Calculated properties

Crystal & System & Theory & Remark & d(Rh–C) at the transition state for the bond being cleaved [Å] & Modulus of the imaginary harmonic frequency of the transition structure on a rigid slab [cm⁻¹] & Transition-state net Bader charge of the adsorbate [e] & ZPVE correction to the forward barrier height [eV] \\
\hline
reaction Rh(EtCp)(chd)* → Rh(EtCp)* + chd* on Rh(111) precovered with 7.6 O per nm² & 1.57 nm² cell, chd: 1,3-cyclohexadiene & rev-vdW-DF2 & the layer has a lower arrangement that the search missed; counts from the reactant's rearranged layer; the top may be too high, as its layer is in a higher form than the reactant's; the search may have missed a lower arrangement of the layer; DFT didn't follow the whole path & 2.90 & 64 & 1.08 & 0.01 \\